compound  symmetry  functional  result
Ti6PtC4  Cmcm  DFT-r2SCAN  volume 12 Å³ per atom
CdF<sub>6</sub>Pt  #163  DFT-r2SCAN  electron density of states mass 4.3 m_e; effective density of conduction states at 300 K 2.2e+20 per cm³; distance to the next conduction band 0.11 eV; hole mass 8.3 m_e; hole density of states mass 17 m_e; effective density of valence states at 300 K 1.7e+21 per cm³
Br<sub>6</sub>CaHgU  #163  r2SCAN+rVV10  hole mass (in the ab plane) 1.3 m_e; hole mass (along c) 1.0 m_e
BaCu<sub>6</sub>Sn<sub>2</sub>  #123  DFT-r2SCAN  reflectance (450 nm) 54 %; reflectance (550 nm) 64 %; reflectance (633 nm) 65 %; reflectance (650 nm) 64 %
BaCr2PaO8  P-1  r2SCAN+U  electron density of states mass 14 m_e; effective density of conduction states at 300 K 1.3e+21 per cm³; distance to the next conduction band of its spin 0.00 eV; distance to the conduction bottom of the other spin 0.74 eV; hole mass 5.1 m_e; hole density of states mass 4.7 m_e
Co<sub>2</sub>Hf<sub>2</sub>InIr<sub>2</sub>Zn  #115  DFT-r2SCAN  net moment 0.0 μB per atom
Ca<sub>2</sub>MnSe<sub>3</sub>  #62  DFT-r2SCAN  electron mass (along b) 0.54 m_e; electron mass (along a) 0.89 m_e; electron mass (along c) 1.3 m_e
SrNiGa6  P4/mmm  DFT-r2SCAN  states at the Fermi level 0.25 per eV per atom
NSr<sub>3</sub>  #193  r2SCAN+rVV10  elastic constant (C11) 34.4 GPa; elastic constant (C12) 10.6 GPa; elastic constant (C13) 4.3 GPa; elastic constant (C33) 83.3 GPa; elastic constant (C44) 4.0 GPa
F<sub>6</sub>PdSi  #148  DFT-r2SCAN  bulk modulus 40 GPa
C<sub>11</sub>H<sub>13</sub>FO<sub>4</sub>  #5  r2SCAN+rVV10  nearest neighbours (H–O) 0.98 Å; nearest neighbours (C–H) 1.08 Å; nearest neighbours (C–F) 1.35 Å; nearest neighbours (C–C) 1.38 Å; nearest neighbours (C–O) 1.41 Å
NiRu2Ir3  P21/m  DFT-r2SCAN  interband ε2 (3 eV) 21; interband ε2 (5 eV) 6.1
Pd<sub>5</sub>Ti<sub>4</sub>  #193  DFT-r2SCAN  states at the Fermi level 0.84 per eV per atom
O<sub>6</sub>PuRb<sub>5</sub>  #12  DFT-r2SCAN  mean electron mass 30.00 electron masses
C<sub>13</sub>H<sub>17</sub>ClN<sub>4</sub>O<sub>3</sub>  #2  r2SCAN+rVV10 shifted to the HSE06 gap  onset of direct absorption at 1 per μm 3.25 eV; computed onset above band gap 0.02 eV; onset of direct absorption at 10 per μm 3.34 eV; direct absorption at 589 nm 0.00 per μm; efficiency of an ideal solar cell 0.5 μm thick by direct absorption 2.5 %
Ag<sub>2</sub>Al<sub>4</sub>Au<sub>9</sub>  #164  DFT-r2SCAN  mean Bader basin volume (Ag) 17.7 Å³; mean Bader basin volume (Au) 22.3 Å³; mean Bader basin volume (Al) 7.3 Å³